Calculated properties

1. a-SiO$_2$ functionalized with OH at 4.1 groups/nm², N atom (in C2H8NSi; bonded to H, C and Si; accepting an H bond from O) of the adsorbed product of the step O-SiH2(NEt2)* → O-SiH2(NHEt)* + CH2=CH2 (earlier: SiH2(NEt2)2 binds at O-H and loses NEt2 as HNEt2), adsorbed at a surface density of 0.69 × 10¹⁴ per cm²: HSE06 ΔSCF on r2SCAN+rVV10 geometries (remark: not checked against measurements; one small patch, and a learned potential made the glass; the surface is metastable, as it has a lower form; the product may have lower forms) N 1s core-level shift (CLS) vs. N bonded to 2 C and Si in gas-phase BDEAS 0.95 eV
2. hydroxylated anatase TiO$_2$(001) at a terminal OH coverage of 4.7 nm⁻², N atom (in H3N2; bonded to 2 H and N, and to Ti of the surface; accepting an H bond from O) of the adsorbed product of the step OH* + N2H4 → NHNH2* + H2O, adsorbed at a surface density of 0.78 × 10¹⁴ per cm²: PBEsol ΔSCF on r2SCAN+rVV10 geometries (remark: not checked against measurements; the real surface's full reconstruction is left out; the product may have lower forms) chemical shift ΔE$_b$ of the nitrogen 1s binding energy relative to nitrogen bonded to 2 hydrogen atoms and to nitrogen in N$_2$H$_4$ vapour 0.27 eV